DFT results

When a nearest-neighbor S_Si–Hᵢ pair in Si (in the q = +1 charge state) is calculated with r²SCAN (remark: such values missed their lab check; one k-point can split like atoms by about 0.3 eV; the frozen core may make Si's shifts 10 to 20% too large), the initial-state Si 2p binding-energy shift from the perfect crystal (one atom 0.9 Å from the defect's centre) is 0.04 eV, the initial-state Si 2p binding-energy shift from the perfect crystal (mean over 3 atoms 2.5 Å from the defect's centre) is 0.13 eV, the initial-state Si 2p binding-energy shift from the perfect crystal (mean over 3 atoms 3.8 Å from the defect's centre) is 1.23 eV, the initial-state Si 2p binding-energy shift from the perfect crystal (mean over 3 atoms 4.0 Å from the defect's centre) is 0.14 eV, the initial-state Si 2p binding-energy shift from the perfect crystal (mean over 5 atoms 4.4 Å from the defect's centre) is 0.40 eV and the initial-state Si 2p binding-energy shift from the perfect crystal (mean over 3 atoms 4.6 Å from the defect's centre) is 0.15 eV. We ran r²SCAN on a nearest-neighbor As_Si–Zr_Si pair in α-quartz SiO₂ (in the q = +1 charge state) (remark: such values missed their lab check) and found that its initial-state Si 2p binding-energy shift from the perfect crystal (one atom 4.3 Å from the defect's centre) is 0.39 eV, its initial-state Si 2p binding-energy shift from the perfect crystal (one atom 4.6 Å from the defect's centre) is 1.12 eV and its initial-state O 1s binding-energy shift from the perfect crystal (one atom 5.0 Å from the defect's centre) is 0.83 eV. We ran r²SCAN on the Hᵢ defect in 4H-SiC (4H polytype, charge state +1) (remark: such values missed their lab check; the frozen core may make Si's shifts 10 to 20% too large) and found that its initial-state Si 2p binding-energy shift from the perfect crystal (one atom 1.9 Å from the defect's centre, the lower in value of 2 sorts there) is 0.87 eV, its initial-state Si 2p binding-energy shift from the perfect crystal (one atom 1.9 Å from the defect's centre, the higher in value of 2 sorts there) is 0.93 eV, its initial-state Si 2p binding-energy shift from the perfect crystal (one atom 2.2 Å from the defect's centre) is 0.56 eV, its initial-state Si 2p binding-energy shift from the perfect crystal (one atom 2.5 Å from the defect's centre) is 0.45 eV, its initial-state Si 2p binding-energy shift from the perfect crystal (mean over 2 atoms 2.8 Å from the defect's centre) is 0.39 eV and its initial-state Si 2p binding-energy shift from the perfect crystal (one atom 3.0 Å from the defect's centre) is 1.01 eV.